Simulation summary

Crystal, System, Method, Remark, Result
"AB-type thermal ALD of Rh on Rh(111) (A = [RhCl(CO)2]2, B = O3)", "doses: 10 Pa for 2 s then 100 Pa for 10 s, with 5 s purges", a mean-field microkinetic model on rev-vdW-DF2 (worse than guessing on published processes), "this model missed its lab check; the model has no sink for the precursor's carbon, so any that stays limits growth; by-products leave only because the model's crowding weakens their binding; self-limited growth", net Rh loading per cycle at T = 200 °C 2.9 atoms/nm²
"thermal RhSi ALD (first pulse: Rh(C5H5)(CO)2, second pulse: SiH2I2, substrate: Si-terminated RhSi(011), prototype: MnP, axes: b < a < c)", "doses: 10 Pa for 2 s then 100 Pa for 10 s, with 5 s purges", a mean-field microkinetic model on r²SCAN+rVV10//rev-vdW-DF2 (worse than guessing on published processes), "this model missed its lab check; the model has no sink for the precursor's carbon, so any that stays limits growth; some by-products' volatility is assumed; no growth of RhSi, with solid SiO2 favoured; that may be false, as this functional puts deposition too far uphill", net Rh loading per cycle at T = 100 °C 0.00 atoms/nm²; net Si loading per cycle at T = 100 °C 0.00 atoms/nm²